We ran HSE06+D3(BJ) on the H interstitial near the amorphous Al₂O₃/monolayer WSe₂ interface (0.4 Å into the monolayer WSe2 from interface 2, bonded to 1 O at charge +1, bonded to 1 Al at charge -1) (remark: one site in one model; its depth differs with its charge) and found that its net spin magnetic moment in charge state +1 is 0.00 μ_B, its shortest bond length of the H atom, to O, charge state +1 is 0.975 Å and its IAO atomic charge of H for the defect in charge state +1 is 0.40 e.
We ran PBEsol on HSE06 geometries on P on Si's site next to interstitial H in 3C-SiC in F-43m (3C polytype, charge +1, spin 1/2, about C3v symmetry, nucleus: Si with 4 C at 1.87 to 1.92 Å, 3.15 Å from the atom with the most spin, mean of 6 alike) (remark: this charge is never the stable one; the isotropic part lacks core polarization) and found that its ²⁹Si isotropic hyperfine coupling constant is -5.52 MHz and its anisotropic HF interaction constant b for ²⁹Si (defined by A∥ = a + 2b) is -1.43 MHz.